Crystal	Symmetry	System	Theory	Result
SrFeCoSi2(100) surface	I-4m2, tetragonal	9.9 Å thick layer	PBEsol	calculated band gap 0.00 eV
Mg3Ni2Ga	Fd-3m	Ge substituting for Ga, 1 in 4	r2SCAN	lattice constant a 11.41 Å; mean distance from the doped site to its 6 nearest neighbours 2.433 Å; change in volume per atom -0.194 %
Ti2Mo2Ru(110) surface	I4/mmm, tetragonal	8.7 Å thick layer	PET-MAD-S 1.6 (machine-learned potential)	surface energy 2.83 J/m2
delafossite copper gallium oxide	R-3m, rhombohedral	-	mBEEF	onset of strong absorption (10 per μm) 2.978 eV; reflectance at 589 nm 18.07 %; refractive index at 589 nm 2.479; extinction coefficient at 589 nm 0.000; refractive index at 193 nm 1.904; extinction coefficient at 193 nm 0.779